Calculated properties

## monoclinic HfO2 (P21/c), Ca on Hf's site, charge -2, no free-carrier scattering, 1e20 defects/cm³, averaged over directions
PBEsol (partly with r2SCAN force constants) + T-matrix and Boltzmann transport results
remark: the same calculation in r2SCAN missed its lab check on dopants that give free carriers; the defect's scattering is probably a little low; the host's anharmonic force constants fit less well than usual
lattice thermal conductivity at 300 K (free paths limited by boundaries to 20 nm): 4.79 W/(m K)
lattice thermal conductivity at 300 K (free paths limited by boundaries to 100 nm): 7.39 W/(m K)
lattice thermal conductivity at 300 K (free paths limited by boundaries to 1000 nm): 10.3 W/(m K)

## 4H-silicon carbide, point defect Sn_C, 4H, C(h) site, neutral defects at 1×10²⁰ cm⁻³, directionally averaged
PBEsol (partly with r2SCAN force constants) + T-matrix and Boltzmann transport results
remark: the same calculation in r2SCAN missed its lab check; from a small supercell, whose images affect the defect strongly
lattice thermal conductivity at 300 K (with only the defect's mass change): 149 W/(m K)
lattice thermal conductivity at 300 K (with only the defect's force-constant change): 255 W/(m K)